Calculated properties

Crystal, Case, Functional, Remark, Peak energy of the proposed reaction pathway with respect to the adsorbed reactant [eV]
*MoOI2 → *MoOI + *I on Mo(110) predosed with oxygen to 10.7 atoms nm⁻², 1.12 nm² cell, rev-vdW-DF2, "this method missed its lab check on clean surfaces' barriers; the layer rearranges into a higher form than its reference, and a lower one may exist; an adsorbed state may be short-lived; the layer has a lower arrangement that the search missed; the barrier may be too high, as the path starts above the reactants' lowest state; no saddle, and the path may rise further", 1.91
the reaction RuO(CH2CHCHCH2)* → RuO* + CH2CHCHCH2* on Ru(10-15), -, rev-vdW-DF2, "this method missed its lab check; a bond is so stretched that an adsorbate may be little more than its pieces; the path may not begin at the reactant's pose; no saddle, as the path falls straight to the products", 0.19